DFT results

Formula  System  Method  Remark  Result
the reaction cyclo[C(CH2CH3)CH2CH2CH2CH]* → cyclo[C(CH2CH3)CH2CH2CHCH]* + H* on Rh(100)  -  optB88-vdW//rev-vdW-DF2  the same calculation in rev-vdW-DF2 missed its lab check  intrinsic activation energy of the surface step, from the adsorbed reactant 0.34 eV; transition-state energy referenced to the vapor-phase reactant -1.28 eV
dissociation of adsorbed Ru(acac)2(CO)2 into Ru(acac)(CO)2* and acac* on ruthenium(10-15) bearing an B precoverage of 10.6 nm⁻²  1.69 nm² cell, acac: acetylacetonate  RPBE//rev-vdW-DF2  the surface itself rearranges; the barrier may be too high, as the path starts above the reactants' lowest state; the search may have missed a lower arrangement of the layer; DFT didn't follow the whole path  intrinsic activation energy of the surface step, from the adsorbed reactant 0.95 eV